Within GAM, a (010)-oriented surface of triiron boride (Fe₃B) in Pnma, orthorhombic (16.3 Å thick film) is found to have an average DOS within approximately ±0.2 eV of the Fermi level of 0.694 states/eV per atom, a spin polarisation in the vicinity of the Fermi level of -56.31 % and a largest single-site spin moment (m_max) of 2.771 μ_B.
YGaSc4Al4N10 in C2 was studied in PET-MAD-S 1.6+D3(BJ) (machine-learned potential), where its bulk modulus equals 216 GPa.
Within SOGGA, a (001) film of TiIn (about 10 Å thick ({10-10} on the underlying hexagonal axes), with Au for the outermost In) is found to have a work function of 4.4 eV.
The point defect Mn_Li (6-fold site) in Li₄NCl in C2/m, monoclinic (-1.5% biaxial strain in the (10-10) plane (indexed on the ordered cell), 1 in 16) was studied in BLYP, where its total magnetic moment per cell equals 3.941 μ_B and its largest single-site spin moment (m_max) equals 3.318 μ_B.
Within hybrid DFT (HSE06), the (010) RhNi₃Si₂ surface in Pmc2₁, orthorhombic (13.8 Å thick film) (remark: doubtful: it includes the strain energy of another functional's geometry) is found to have an E_surf of 2.3 J m⁻².
Mn₁₀FeCoNi₈ in I4/m, tetragonal was studied in PET-OMat-S (machine-learned potential), where its bulk modulus equals 157 GPa.
Within rVV10, NiI₃ in R-3, rhombohedral is found to have a magnetic moment per atom of 0.3 Bohr magnetons per atom.
Within hybrid DFT (HSE06), the (001) surface of Co2PtNi8 in C2/m (10.7 Å film) is found to have a work function of 4.0 eV.
The point defect Ti_Zr in MnFeZrSi₂ in I-4m2, tetragonal (substitution level 1/5) was studied in DFT (r2SCAN), where its cell parameter a equals 3.672 Å, its cell length c equals 10.55 Å, its ⟨d_NN⟩ (dopant site, 16-fold coordination) equals 3.016 Å and its ΔV/V (per-atom volumes) equals -1.278 %.
A neutral Sc vacancy (next to 4 Pt and 4 Ru) in Sc3Ru2Pt in P-3m1 (36-atom cell) was studied in hybrid DFT (HSE06), where its average DOS within approximately ±0.4 eV of the Fermi level equals 0.390 states/eV per atom.
the (0001) Pd₃AuSb₈ surface in R-3, rhombohedral (11.3 Å thick film) was studied in r2SCAN+SOC (remark: doubtful: it includes the strain energy of another functional's geometry), where its E_surf equals 0.9 J m⁻².
The (11-20) surface of CsIF6 in R-3 (4.1 Å film) was studied in r2SCAN+SOC, where its ionisation energy equals 7.5 eV.